gaseous Y(EtCp)3, name: tris(ethylcyclopentadienyl)yttrium; binary-encounter-Bethe (BEB) theory on G0W0 levels//ωB97X-D3(BJ) (remark: not checked against measurements); total electron-impact ionization cross section at 8 eV 0.285 Å²; total electron-impact ionization cross section at 10 eV 2.59 Å²; total electron-impact ionization cross section at 12 eV 5.16 Å²; total electron-impact ionization cross section at 15 eV 12.0 Å²; total electron-impact ionization cross section at 20 eV 24.9 Å²; total electron-impact ionization cross section at 30 eV 43.2 Å²
Mo(PF3)6 on NH/Mo(110) at a precoverage of 6.8 NH/nm², A = 1.75 nm²; rev-vdW-DF2 (remark: this method missed its lab check on clean surfaces); adsorption energy (negative if bound) -0.51 eV; change in adsorption energy from the clean surface (positive if weaker) -0.07 eV
Ta(NtBu)(NEt2)3 adsorbed on Si(111), with one CH3 on each top Si atom, non-dissociative adsorption, θ = 0.65 nm⁻²; r2SCAN+rVV10; deformation energy of the surface 0.01 eV; deformation energy of the adsorbate 0.03 eV; interaction energy of the deformed adsorbate and surface -0.82 eV; nonlocal dispersion term of the adsorption energy -0.66 eV
TaB2 (space group No. 191), Pt interstitial; RPBE on r2SCAN geometries (remark: not checked against measurements; it pushes an atom of B off its site); solution energy (against bulk Pt) 6.16 eV
iodine-passivated Ge(100)-2×1 surface with one iodine atom on each dimer atom, etch step F2(g) → F (on a further I) + F (on a further I), with none of the surface's bonds parted, and I-I formed (the first reaction of F2 near the Ge-Ge dimer bond of (*Ge)2(*GeI)GeI), in-plane cell area of 1.28 nm²; HSE06-D3(BJ)//r2SCAN+rVV10 (remark: not checked against measurements); reaction energy (from the separated reactants to the product) -1.58 eV
SiF3–OSi(OH)3 + H3O⁺(aq) (Si–O acid hydrolysis, SiO2 cluster model), 4 extra explicit H2O, [etchant] = 1 M, associative pathway; LC-ωPBE-D3(BJ)/SMD//B3LYP-D4 (remark: this method missed its lab check; probably too high, as the hydronium must stay beside the bond); Gibbs energy of the reactant complex relative to the separated reactants (25 °C) 24.7 kJ/mol; Gibbs energy of the first transition state relative to the separated reactants (Si-O forms, 25 °C) 39.2 kJ/mol; Gibbs energy of the first intermediate relative to the separated reactants (adduct, 25 °C) 28.0 kJ/mol; Gibbs energy of the second intermediate relative to the separated reactants (adduct, 25 °C) 36.1 kJ/mol; Gibbs energy of the third transition state relative to the separated reactants (H transfer, 25 °C) 49.0 kJ/mol; Gibbs energy of the third intermediate relative to the separated reactants (adduct, 25 °C) 48.6 kJ/mol
amorphous InGaZnO_x (In/Ga/Zn molar ratio 1/4/1), Ga atom (bonded to 5 O at 1.87 to 2.03 Å), pristine, quenched model 8; LAK on r2SCAN geometries (remark: such values missed their lab check; a learned potential made the glass); quadrupole coupling C_Q of ⁷¹Ga -13.4 MHz
Ge dangling-bond defect of the Ge_2O≡Ge type near the interface of Al2O3 on Ge(001), 0.3 Å into the Ge from interface 2, the lower (001) face of Ge against Al2O3, total charge 0, reaction: Ge-H + H′2 → Ge-H′ + HH′; r²SCAN (remark: one path at one site in one model; not checked against measurements); energy of the initial state relative to the neutral passivated site alone and H2 in the gas 0.29 eV; energy of the final state relative to the neutral passivated site alone and H2 in the gas 0.29 eV
interstitial O near the interfaces of HfO2 on an interfacial SiO2 layer on Si(001), 2.0 Å into the amorphous SiO2 from interface 2, the first interface of SiO2 with HfO2, bonded to 2 Hf + 1 Si at charge -2; HISS (remark: one site in one model; shallow levels aren't counted; the defect moves or rebonds away from this site); stable charge across the gap of Si -2 e
MgZn3Se4 (space group No. 215), substitutional Rh on the Mg site, atomically ordered alloy, growth limit most favourable to defect formation, rhodium and magnesium chemical potentials of -0.02 and -2.1 eV, respectively, measured from the elements; r2SCAN with HSE06 band edges (remark: the defect may not keep this charge in a larger cell; an unsure finite-size correction; not checked against measurements); formation energy with Fermi level at valence band top (charge +3) 0.71 eV
antiferrodistortive SrTiO3, substitutional Pd on the Ti site, net magnetization 1 μB (q = -1), 2 μB (q = -2); DD-r2SCAN (remark: depends on the cell's size; may include a distortion of the host itself; such values missed their lab check); emission width at 0 K (hole capture at charge -2) 0.54 eV
gaseous La(OEt)3, name: triethoxolanthanum; binary-encounter-Bethe (BEB) theory on Hartree-Fock orbitals with an ωB97M-V threshold (remark: not checked against measurements); peak total electron-impact ionization cross section 26.5 Å²; electron energy at the peak of the ionization cross section 80 eV
the aqueous cleavage of the Si-Ge bond of SiH(OH)2-GeH3 (a cluster model of SiGe) by water (helped by H3PO4), 3 further explicit waters, etchant at 1 mol/L, associative path; ωB97M-V/C-PCM//B3LYP-D4 (remark: this method missed its lab check; in ωB97M-V/SMD it lies below a neighboring minimum, so is no barrier from that side); Gibbs energy of the first transition state relative to the separated reactants (Si-O forms and H transfer, 25 °C) 82.5 kJ/mol; Gibbs energy of the third transition state relative to the separated reactants (H transfer, 25 °C) 55.1 kJ/mol
Ti (space group No. 194), interstitial B atom at a prismatic edge dislocation with b = 1/3⟨11-20⟩, 1/3⟨11-20⟩(1-100) slip system, line direction ξ = [0001], 1 defect per 9.2 Å of line length; GGA-PBEsol; distance from B to its nearest atom (in the bulk) 2.15 Å; Löwdin charge of B (in the bulk) -1.05 e
Cl_O defect in a-In-Ga-Zn-O with a cation ratio of In:Ga:Zn = 2:1:2, nearest neighbors of the original O atom: Zn (1.88 Å), Ga (2.07 Å), In (2.16 Å), In (2.34 Å), EF = EC, vs. ½Cl2 and ½O2; DD-PBE0 (remark: a learned potential made the glass; not checked against measurements; one site in one model; includes a lasting rearrangement of the glass); formation energy (charge +1) 2.18 eV
otherwise unpassivated InP(110) surface, reaction H* + H* → H2(g) (recombinative desorption) at two bonded surface atoms (In-H and P-H), surface supercell of 1.47 nm²; RPBE//r2SCAN+rVV10 (remark: r2SCAN+rVV10 missed its lab check on barriers; a higher saddle may lie on the way); activation barrier 1.56 eV; reverse barrier (from the adsorbed products) 1.52 eV
α-Al2O3 (space group R-3c), C on O's site next to F on O's site, charge -3; r²SCAN (remark: such values missed their lab check); initial-state O 1s binding-energy shift from the perfect crystal (one atom 3.5 Å from the defect's centre) -2.13 eV
amorphous In-Zn oxide (In:Zn = 1:5), Zn atom (bonded to 4 O; 2.40 Å from the defect) at interstitial H (charge -1; as H on metal; nearest metals Zn at 1.6 Å, Zn at 1.7 Å, Zn at 2.4 Å, Zn at 2.5 Å and In at 3.1 Å); HSE06 on r2SCAN geometries (remark: such values missed their lab check; a learned potential made the glass; usually not the lowest form at this charge); quadrupole coupling C_Q of ⁶⁷Zn -27.6 MHz
bilayer of H-WSeTe (Se-W-Te from the bottom) on H-WSeTe (Te-W-Se from the bottom) sliding from AbA BaB to AbA CbC stacking, site order: bottom to top, uppercase = anion; LDA (remark: not checked against measurements); lattice constant (fixed at the lone layer's) 3.363 Å; sliding barrier (out of AbA BaB stacking) 30.36 meV per unit cell; sliding barrier per area (out of AbA BaB stacking) 3.100 meV/Å²; sliding barrier (out of AbA CbC stacking) 7.68 meV per unit cell; peak interlayer shear stress (out of AbA BaB stacking) 641 MPa
zinc-blende GaP, complex formed by a Ga vacancy and a H interstitial, charge 0, spin 1, about C3v symmetry, nucleus: P with 4 Ga at 2.36 to 2.38 Å, 3.91 Å from the atom with the most spin, mean of 6 alike; r2SCAN on HSE06 geometries (remark: the isotropic part lacks core polarization); isotropic ³¹P hyperfine coupling a 17.9 MHz; axial ³¹P hyperfine coupling b (A∥ = a + 2b) 8.78 MHz
reaction NiCp(NO)* → Ni(cyclo[CCHCHCHCH])(NO)* + H* on Ni/Si-terminated NiSi(111) precovered with 2.6 Si per nm², A = 1.16 nm²; optB88-vdW//rev-vdW-DF2 (remark: the same calculation in rev-vdW-DF2 missed its lab check on clean surfaces' barriers; it binds differently on the clean surface); energy of the transition state less that on the clean surface, both relative to the gas 0.46 eV
(101) surface of α-cristobalite SiO2 with 4.9 Q³ silanols/nm², band of the antisymmetric C-H stretch of CH3 bonded to N (the lower in wavenumber of 2 such; one mode per cell) at the reacting site after the step O-HfCl3* + MeNH2 → O-HfCl2(NHMe)* + HCl (earlier: HfCl4 binds at O-H and loses Cl as HCl), simulation cell of 1.6 nm²; r2SCAN+rVV10 (remark: not checked against measurements; the product may have lower forms); infrared intensity (per cell, field normal to the surface) 0.0 km/mol
bare W(110), O atom (bonded to C and Si) of intact adsorbed Si(OEt)4, coverage 0.88 per nm²; RPBE ΔSCF on r2SCAN+rVV10 geometries (remark: its lab check passed, but had no case like this; partly dissociated, with a bond stretched by over 18%; at best metastable, as a reacted form is lower; the hole is probably overscreened in this small cell); core-level O 1s binding energy (from the Fermi level, calibrated to one measured line) 532.23 eV
a free-standing (010) film of 6 cation layers cut from polar orthorhombic (Pca21) HfO2, polar axis c, 2×1 cell, bare, doped with 1 La for Hf and 1 interstitial H per 53 Å² cell, dopants in the middle layers; LDA on r2SCAN+rVV10 geometries (remark: not checked against measurements; its sign can depend on which middle layer the dopants took); change on doping in the vacuum-level step (face with the higher vacuum level before doping minus face with the lower vacuum level before doping) -0.66 eV
ferroelectric Pca2_1 Hf0.5Zr0.5O2(001) film sandwiched between Ti-terminated TiN(111) electrodes under short-circuit conditions, 8 cation planes thick, ordered alloy, rock-salt TiN strained to the film, abrupt single-domain model, polarization relative to cubic fluorite, Ta in place of the metal of the electrode's first plane at the top interface, polarized away from the top interface; r2SCAN+rVV10 (remark: not checked against measurements; the film became distorted at an interface); out-of-plane electric field in the film (negative if it opposes the polarization) -3.4 MV/cm
reaction AlH3(N(CH3)3)* → AlH3* + N(CH3)3* on Al-terminated θ-CuAl2(001) precovered with 2.2 hfac per nm², 1.83 nm² cell, hfac: hexafluoroacetylacetonate; harmonic transition-state theory on optB88-vdW//rev-vdW-DF2 (remark: the same calculation in rev-vdW-DF2 missed its lab check on clean surfaces' barriers; the layer has a lower arrangement that the search missed; the surface itself rearranges; counts from the reactant's rearranged layer; the search may have missed a lower arrangement of the layer; no saddle, and the path may rise further; may be too fast, as any rise to the separated fragments isn't counted); log10 of the reaction probability per collision from the gas (300 °C, if the layer doesn't block it) 0.0
adsorbed layer of CH3O on Al-terminated Ni2Al3(10-11), A = 1.21 nm²; RPBE//rev-vdW-DF2 (remark: not checked against measurements; the surface itself rearranges; at best metastable in rev-vdW-DF2; the program warned about an electronic state; may be far too high, as forms that rebuild the surface were set aside); mean formation energy per adsorbate (12.4 per nm², against CH4(g), H2O(g) and H2(g)) 1.19 eV
amorphous In-Ga-Zn oxide (In:Ga:Zn = 1:1:2), O atom (bonded to 4 Zn; 3.08 Å from the defect) at an O vacancy (charge 0; the missing O was bonded to 2 Ga and 1 Zn; nearest metals Ga at 1.5 Å, Ga at 1.7 Å, Zn at 2.0 Å, Zn at 3.5 Å and Ga at 3.6 Å); HSE06 on r2SCAN geometries (remark: such values missed their lab check; a learned potential made the glass); quadrupole coupling C_Q of ¹⁷O 2.07 MHz
Si2H6 adsorbed on Si-terminated IrSi(011) (axes b < a < c) precovered with 4.4 PF3 per nm², A = 1.57 nm²; r2SCAN+rVV10//rev-vdW-DF2 (remark: the same calculation in rev-vdW-DF2 missed its lab check on clean surfaces; an adsorbed state may be short-lived; it may split as it lands; it binds differently on the clean surface); change in adsorption energy from the clean surface (positive if weaker) 0.17 eV
amorphous Ga-Zn oxide (Ga:Zn = 1:2), metal with a share of the trapped electrons at interstitial H (charge -1; with two electrons trapped on metals); LAK on r2SCAN geometries (remark: such values missed their lab check; a learned potential made the glass; some sites may ionize in a larger cell; most sites include a lasting rearrangement of the glass; most sites are probably less stable than at charge +1); size of the quadrupole coupling C_Q of ⁶⁷Zn (mean over 38 sites where that is Zn) 26.5 MHz; size of the quadrupole coupling C_Q of ⁶⁷Zn (lowest of 38 sites where that is Zn) 13.6 MHz; size of the quadrupole coupling C_Q of ⁶⁷Zn (highest of 38 sites where that is Zn) 48.4 MHz; scatter (1σ) of the size of the quadrupole coupling C_Q of ⁶⁷Zn (over 38 sites where that is Zn) 9.0 MHz; size of the quadrupole coupling C_Q of ⁶⁷Zn (mean over the 7 sites where it's bonded to 2 O) 42.1 MHz; size of the quadrupole coupling C_Q of ⁶⁷Zn (mean over the 30 sites where it's bonded to 3 O) 23.2 MHz
ferroelectric Pca2_1 Hf0.5Zr0.5O2(001) film sandwiched between Ti-terminated TiB2(0001) electrodes under short-circuit conditions, 8 cation layers, ordered cation arrangement, AlB2-type TiB2 pseudomorphic to the film, single ferroelectric domain, abrupt junctions, P relative to centrosymmetric cubic fluorite; r2SCAN+rVV10 (remark: this method missed its lab check; a band edge is near the Fermi level in r2SCAN+rVV10, so carriers may spill into the film; electrons in the film probably pin an interface's barrier; includes any change in the interface's bonding); change in the electron barrier on polarization switching (pointing away from the electrode minus toward it) 0.70 eV
HF attack, with H3O⁺, on the Si-Si bond of Si(OH)2-Si in water, at an edge site of a ten-atom Si cluster capped with H that models a Si(100) surface, associative route in 1 M pre-associated etchant with 3 extra explicit solvent waters; ωB97M-V/SMD//B3LYP-D4 (remark: this method missed its lab check); electronic energy of the reactant complex relative to the separated reactants -42.7 kJ/mol; electronic energy of the first transition state relative to the separated reactants (Si-F forms and 2 H transfers) -1.9 kJ/mol; electronic energy of the intermediate relative to the separated reactants (adduct) -22.4 kJ/mol; electronic energy of the second transition state relative to the separated reactants (Si-Si breaks and 3 H transfers) 12.3 kJ/mol; electronic energy of the product complex relative to the separated reactants -154.8 kJ/mol